With hybrid DFT (HSE06), we obtain for Pm₂PrN₃ in P3̄m1 (remark: 4f levels left out) a calculated lowest direct bandgap of 0.73 eV.